Computed values

Compound & Symmetry & Method & Result \\
\hline
C$_{13}$H$_{12}$ClN$_3$O$_4$ & C2/c, #15 & hybrid DFT (HSE06) & calculated min. direct gap 2.51 eV; calculated E$_{gap}$ with SO coupling 2.50 eV \\
Ca3GaAl & Cmcm & DFT (r2SCAN) & Ga-site V$_{zz}$ -1.23 ×10²¹ V/m²; EFG asymmetry parameter η at the Ga site 0.02; absolute value of eQV_zz/h at the gallium nucleus 5.08 MHz; highest NQR transition frequency for Ga 2.54 MHz; Al-site V$_{zz}$ -0.44 ×10²¹ V/m²; EFG asymmetry parameter η at the Al site 0.07 \\
Zr$_4$MnGa$_3$ & Pmm2, #25 & DFT (r2SCAN) & C$_{44}$ 62.1 GPa; C$_{55}$ 53.6 GPa; C$_{66}$ 107 GPa \\
cobalt tellurite & Pnma, #62 & r²SCAN+U & a-axis electron effective mass 10 m0; conduction-band effective mass along b 14 m0; c-axis electron effective mass 15 m0 \\